Calculated properties

Formula & Symmetry & Theory & Bulk modulus [GPa] \\
\hline
BaAg2 & P6/mmm & DFT-r2SCAN & 37 \\
Mg2MnIn3S8 & C2/m & DFT-r2SCAN & 71 \\
Na5Nd4Si4O16F & I-4 & DFT-r2SCAN & 101 \\
HfTa2Nb3 & P4/mmm & DFT-r2SCAN & 161 \\